First-principles data

melt-quenched amorphous Se$_{58}$Sb$_{24}$In$_{18}$ by r2SCAN (remark: a learned potential made the glass) → low-frequency dielectric constant 26.925